| compound | symmetry | theory | result |
|---|---|---|---|
| Ga3 Ti1 Zn3 | R-3m, rhombohedral | r²SCAN, quasi-harmonic to first order | r²SCAN orientation-averaged coefficient of linear thermal expansion at 300 K 14.7 ppm/K; r²SCAN mean coefficient of linear thermal expansion (CLTE) between 300 and 1000 K 15.3 ppm/K; average Grüneisen parameter at 300 K (r2SCAN) 1.63; thermal pressure coefficient αK_T at 300 K calculated with r²SCAN 3.91 MPa/K |
| chalcopyrite-ordered InGaAs2(211) surface | - | r²SCAN+rVV10 | specific surface energy 0.90 J/m^2 |
| Br2 Cl1 Rb3 | P4/mmm, tetragonal | G₀W₀@r²SCAN | calculated G0W0 band gap 7.22 eV |
| Ag1 F11 Pd1 Zr2 | C2/m, monoclinic | r2SCAN meta-GGA | net magnetic moment μ 0.00 μB/atom |